At the r2SCAN+rVV10 shifted to the HSE06 gap level, C11H21NO7 (P21) shows a n(589 nm) nearly ⊥ ab of 1.55, a refractive index at 589 nm for light polarized along b of 1.57 and an index of refraction at 6° to the a-axis for a wavelength of 589 nm of 1.63.

At the r2SCAN+rVV10 shifted to the HSE06 gap level, tetragonal UH4I5 (I4) shows a refractive index perpendicular to the c axis at 589 nm of 2.30 and a c-axis refractive index at 589 nm of 2.79.

At the r2SCAN+rVV10 shifted to the HSE06 gap level, CsTlSe$_{4}$ (Cm) shows a refractive index at 589 nm for light polarized along b of 1.38, a refractive index at 589 nm normal to the ab plane of 2.96 and an index of refraction along a at a wavelength of 589 nm of 4.13.

At the r2SCAN+U+rVV10 shifted to the HSE06 gap level, KCoInCl$_{6}$ (C2) shows a c-axis refractive index at 589 nm of 1.73, an index of refraction along a at a wavelength of 589 nm of 1.76 and a refractive index at 589 nm for light polarized along b of 1.76.